formula & symmetry & theory & remark & E$_{form}$ [eV per atom] \\
\hline
Ca$_3$Sr$_2$Ba$_2$ & #2 & PET-OMAD-S (machine-learned potential) & - & 0.03 \\
W2TiHf2N5 & Imm2 & PBEsol & - & -1.22 \\
AlNi$_2$Si$_2$Ge & #4 & SevenNet-l3i5 (machine-learned potential) & - & -0.39 \\
Al$_3$Ni$_3$PtCo & #99 & r2SCAN & - & -0.50 \\
Bi$_2$Cd$_3$ZnNa$_2$K$_2$Sb$_2$ & #8 & PBEsol & - & -0.28 \\
Pt$_2$K$_2$RbCsTe$_4$ & #5 & HSE06 & - & -0.96 \\
InMn$_5$Ti$_3$ & #44 & vdW-DF-cx & doubtful: it includes the strain energy of another functional's geometry & -0.07 \\
YZrP2 & R-3m & rev-vdW-DF2 & doubtful: it includes the strain energy of another functional's geometry & -1.57 \\